Calculated properties

- SnGe3Te4 [Cm]: SCAN reciprocal of the direction-averaged inverse hole effective mass 0.073 m_e
- AsTaO4 [Cmmm]: RPBE reciprocal of the direction-averaged inverse hole effective mass 1.986 m_e
- ScAlGa2N4 [Pm]: GGA-PBEsol reciprocal of the direction-averaged inverse hole effective mass 1.361 m_e
- YScAlInN4 [Cm], +2.4% uniaxial strain along [001], other dimensions held: r2SCAN meta-GGA (remark: doubtful) reciprocal of the direction-averaged inverse hole effective mass 0.543 m_e
- CdSb2TiS6 [R3]: GGA-PBE reciprocal of the direction-averaged inverse hole effective mass 0.625 m_e
- alpha-Si3N4 [P31c], +2.4% uniaxial strain along [0001], other dimensions held: GFN1-xTB (tight binding) reciprocal of the direction-averaged inverse hole effective mass 3.362 m_e, strain energy per atom 6.929 meV/atom, tension-positive uniaxial stress 7.918 GPa
- Sr2HfZrO6 [Pmm2]: GGA-PBE (remark: doubtful) reciprocal of the direction-averaged inverse hole effective mass 1.352 m_e
- La2YAlO6 (lanthanum yttrium aluminum oxide) [C2/m]: r2SCAN+rVV10 reciprocal of the direction-averaged inverse hole effective mass 1.355 m_e
- Sc2Ge2S5 [P-3m1]: rev-vdW-DF2 reciprocal of the direction-averaged inverse hole effective mass 0.552 m_e
- Pb2ZrSnO6 [P4mm], on the lattice of Pb2ZrTiO6: GGA-PBEsol reciprocal of the direction-averaged inverse hole effective mass 0.586 m_e
- Cs4TlF5 (cesium thallium fluoride) [C2/m]: GGA-PBEsol reciprocal of the direction-averaged inverse hole effective mass 5.309 m_e, Voigt–Reuss–Hill shear modulus 12.82 GPa, VRH Young's modulus 34.36 GPa, isotropic Poisson ratio (VRH) 0.340, longitudinal wave velocity of the polycrystalline aggregate 3.049 km/s
- Mg3Cd4HgTe8 (magnesium cadmium mercury telluride) [Pm]: revPBE reciprocal of the direction-averaged inverse hole effective mass 0.270 m_e
- YLuSe2F2 [R-3m]: GGA-PBE reciprocal of the direction-averaged inverse hole effective mass 0.416 m_e
- SrSnF4 (strontium tin fluoride) [R-3m]: GGA-PBE reciprocal of the direction-averaged inverse hole effective mass 3.198 m_e
- CdMg3O4 (cadmium magnesium oxide) [P3m1]: AM05 reciprocal of the direction-averaged inverse hole effective mass 1.096 m_e
- GeSnS2Se2, freestanding sheet, +2.4% uniaxial strain along a shortest lattice vector, other dimensions held: GLLB-SC reciprocal of the direction-averaged inverse hole effective mass 0.522 m_e